Computed values

MgC2 (P42/mnm), -0.8% biaxial strain in the (001) plane | MGGAC | calculated band gap: 3.24 eV
RhCo6Pt (P-6m2) | vdW-DF2 | density of states within about 0.2 eV of the Fermi level: 0.850 states/eV per atom | spin polarisation near the Fermi level: -56.96 % | largest spin moment on one atom: 1.748 μB